DFT results

DFT-PBEsol predicts that the (10-11) face of Co3 Fe2 [No. 166] (6.4 Å film) (remark: not the ground state) has a net magnetic moment μ of 2.1 μ_B/atom.

DFT (LDA) gives a potassium dopant on a bismuth site (KBi) in Bi2 Ge1 Te4 [No. 166] (1 in 8) (remark: doubtful: it includes the strain energy of another functional's geometry) a substitutional energy of -0.1 eV.